Simulation summary

monoclinic HfO2 (P21/c), Mg on Hf's site, net spin 1 μB at charge +1 and 0 μB at charge 0
functional: HISS + one-dimensional multiphonon theory with HSE06 coupling
remark: the same atoms are lower as another defect; the host also self-traps holes; from an extrapolated curve; near or past the s-wave limit, so it only shows fast capture; such values missed their lab check badly, and real capture can be far faster
hole capture cross-section σp at 300 K via direct multiphonon emission, defect charge q = 0 before capture: 9.4e-14 cm²